Formula; Space group; Theory; Average LO phonon energy [meV]
rhombohedral rubidium iodate; #160; DFT (r2SCAN); 31